We ran SG4 on Y2ZnAl [Fm-3m, cubic] and found that its density of states within about 0.4 eV of the Fermi level is 0.652 states/eV per atom. We ran HISS on Ti-site Ta (Ta_Ti) (site 2 of 2) in Ti2Ir3Rh3 [P-6m2, hexagonal] (1/6 substitution) and found that its density of states within about 0.4 eV of the Fermi level is 0.535 states/eV per atom.